Compound; Symmetry; Case; Method; Remark; Result
MnCdSe2; R-3m; on the lattice of MnHgSe2; AM05; -; "density of states N(E) averaged over approximately EF ± 0.2 eV 0.522 states/eV per atom; mean magnitude of the group velocity on the Fermi surface 3.816 10⁵ m/s; spin polarization near the Fermi level -29.40 %; maximum site-projected spin moment 2.658 Bohr magnetons"
Ba₂LuPO₆; #225; -; vdW-DF2; without LO-TO splitting; highest-frequency Γ mode without LO–TO splitting 666 1/cm
YGaSi2; P4/mmm; -; MS-B86bl; doubtful; mean magnitude of the group velocity on the Fermi surface 7.662 10⁵ m/s
CoP₂O₆; #162; -; DFT (r2SCAN); not the ground state; lowest q = 0 optical phonon frequency ν_opt (minus sign if imaginary) 213.6 1/cm
Ba₃InN₃; #176; -; TASK; -; electron effective mass 0.36 m₀
CaRhNiSi₂; #119; -; hybrid DFT (HSE06); -; "density of states N(E) averaged over approximately EF ± 0.2 eV 0.429 states/eV per atom; arithmetic mean of the Voigt and Reuss shear moduli 64.87 GPa; VRH-averaged elastic modulus E 165.4 GPa; c11 189.2 GPa; c12 67.87 GPa; c13 99.58 GPa"
Ca3Zn3BiSb2H3; R3; -; PET-MAD-S 1.6+D3(BJ) (machine-learned potential); -; E_form -0.62 eV atom⁻¹
Mg6HgO7; Immm; -; DFT-PBEsol; -; E_form -2.38 eV atom⁻¹